First-principles data

When YTiIr2Al (I-4m2) is calculated with BEEF-vdW, the calculated band gap is 0.00 eV.